Compound	Symmetry	Functional	Remark	Result
K1 La1 S1 Se1	R3m, no. 160	GAM	-	mean high-frequency relative permittivity 4.883; direction-averaged n(0) 2.210; optical birefringence (extraordinary minus ordinary) -0.341
elpasolite Cs2NaLaCl6	Fm-3m	PBEsol	-	mean high-frequency relative permittivity 2.799; direction-averaged n(0) 1.673; optical birefringence (extraordinary minus ordinary) 0.000
BaTa2O6	C2/m	SG4	-	mean high-frequency relative permittivity 3.884; direction-averaged n(0) 1.971
Al1 Ga3 La4 O12	P-1, no. 2	PBEsol	-	mean high-frequency relative permittivity 4.973; direction-averaged n(0) 2.230
S2 Sc2 Se1	Immm, no. 71	GAM	-	mean high-frequency relative permittivity 8.361; direction-averaged n(0) 2.892
Ga2 O5 Si1	Cmcm, no. 63	r²SCAN	-	mean high-frequency relative permittivity 3.445; direction-averaged n(0) 1.856
Ba2SrCaS4	P2/m	HLE16	-	mean high-frequency relative permittivity 3.966; direction-averaged n(0) 1.992
Ge2 N8 Si1 Sn3	Cm, no. 8	HLE16	doubtful	mean high-frequency relative permittivity 6.603; direction-averaged n(0) 2.570
Rb2Ga2As2O	C2/m	PBEsol	doubtful	mean high-frequency relative permittivity 7.732; direction-averaged n(0) 2.781
In2Ga2S3Se	Cm	EV93	-	mean high-frequency relative permittivity 5.872; direction-averaged n(0) 2.423
Al1 Ga1 In2 N5 Sc1	Cm, no. 8	PBEsol	-	mean high-frequency relative permittivity 6.630; direction-averaged n(0) 2.575
Be2 Se5 Te1 Zn4	Cm, no. 8	PBEsol	doubtful	mean high-frequency relative permittivity 7.245; direction-averaged n(0) 2.692
RbNaTeBr6	P312	PBEsol	-	mean high-frequency relative permittivity 3.377; direction-averaged n(0) 1.838; optical birefringence (extraordinary minus ordinary) -0.091
Li2 N12 Na1 Nb3 Sc6	Fmm2, no. 42	r2SCAN+D3(BJ)	doubtful	mean high-frequency relative permittivity 8.946; direction-averaged n(0) 2.991
Be1 Cd3 Se2 Te2	Cmm2, no. 35	PBEsol	doubtful	mean high-frequency relative permittivity 8.220; direction-averaged n(0) 2.867
HfSnGe2O8	Cmmm	LDA	-	mean high-frequency relative permittivity 4.482; direction-averaged n(0) 2.117
Cl2 O4 Pb1 Sb2 Sn1	Amm2, no. 38	PBEsol	-	mean high-frequency relative permittivity 6.256; direction-averaged n(0) 2.501
Y2ScAg3S6	P31m	PBEsol	-	mean high-frequency relative permittivity 7.945; direction-averaged n(0) 2.819
I1 K2 La1 O6	Fm-3m, no. 225	EV93	-	mean high-frequency relative permittivity 3.535; direction-averaged n(0) 1.880; optical birefringence (extraordinary minus ordinary) 0.000
Al6 Ga1 N7	Imm2, no. 44	PBEsol	-	mean high-frequency relative permittivity 4.781; direction-averaged n(0) 2.187
Be4 Cd1 Te8 Zn3	P3m1, no. 156	SG4	-	mean high-frequency relative permittivity 8.216; direction-averaged n(0) 2.866
Ag2 Ba2 In1 S2 Se4 Y1	C2/m, no. 12	PBEsol	doubtful	mean high-frequency relative permittivity 8.702; direction-averaged n(0) 2.950
Ca1 O3	Aea2, no. 41	PBEsol+D3(BJ)	-	mean high-frequency relative permittivity 3.208; direction-averaged n(0) 1.791
Rb2AsOF5	I4mm	N12	-	mean high-frequency relative permittivity 1.970; direction-averaged n(0) 1.404; optical birefringence (extraordinary minus ordinary) 0.016
Al2 As1 B1 P2	P3m1, no. 156	LDA	doubtful	mean high-frequency relative permittivity 9.751; direction-averaged n(0) 3.123
Cd3 Pb1 S1 Se3	Pmm2, no. 25	PBEsol	-	mean high-frequency relative permittivity 7.447; direction-averaged n(0) 2.729
H2 Li1 Na1 Se2	Pnn2, no. 34	PBEsol	-	mean high-frequency relative permittivity 3.203; direction-averaged n(0) 1.790
Mg2 Ra1 S3	Immm, no. 71	HLE16	-	mean high-frequency relative permittivity 4.019; direction-averaged n(0) 2.005
Al1 Ga2 Li3 O6	C2/m, no. 12	AK13	-	mean high-frequency relative permittivity 3.124; direction-averaged n(0) 1.768
Cl3 Rb1	P-1, no. 2	EV93	-	mean high-frequency relative permittivity 2.703; direction-averaged n(0) 1.644
Ba2 O3 Sr1	Immm, no. 71	r2SCAN+D3(BJ)	-	mean high-frequency relative permittivity 3.803; direction-averaged n(0) 1.950
Al1 As2 Ga5 P4	Pm, no. 6	N12	-	mean high-frequency relative permittivity 10.25; direction-averaged n(0) 3.201